Simulation summary

| crystal | symmetry | method | result |
|---|---|---|---|
| intermetallic Ca4Pd3Ag | Pmm2, no. 25 | r2SCAN | interband contribution to ε_2 at 0.5 eV 15; interband contribution to ε_2 at 0.75 eV 28; interband contribution to ε_2 at 1 eV 31; interband contribution to ε_2 at 1.25 eV 25; interband contribution to ε_2 at 1.5 eV 22; interband contribution to ε_2 at 2 eV 12 |
| zinc palladium selenide ZnPd2Se3 | P-3m1, no. 164 | HSE06 | calculated electronic band gap 0.00 eV |